bare Cu(111), surface Cu atom (bonded to 9 Cu, and to As of the adsorbate; level with the adsorbate-free surface's top heavy atom; one of 3 alike) beside reacted AsCl3 (split into As (on Cu) and 3 × Cl (on Cu)), coverage 1.14 per nm² by r2SCAN ΔSCF on r2SCAN+rVV10 geometries (remark: its lab check passed, but had no case like this; other products may be lower) => core-level Cu 2p3/2 binding energy (from the Fermi level, calibrated to one measured line) 932.91 eV, core-level Cu 2p3/2 binding-energy shift (relative to the substrate's own line) 0.10 eV, initial-state part of the Cu 2p3/2 shift (relative to the substrate's own line) 0.20 eV, final-state (screening) part of the Cu 2p3/2 shift (relative to the substrate's own line) -0.10 eV